Calculated properties

As measured, AlSb (F-43m) has a formation enthalpy of -50.2 kJ/mol (cubic, 298 K). PBE+SOC predicts that aluminum antimonide has an enthalpy of formation of -0.16 eV/atom. PBE predicts that Hf3VCN3 (I4mm) (remark: doubtful) has a volumetric mass density of 11.65 g/cm³, a mean nearest-neighbour distance of 2.195 Å, a unit cell dimension a of 4.500 Å, a lattice parameter c of 9.019 Å and an average nearest-neighbor distance at the 6-coordinate V site of 2.257 Å.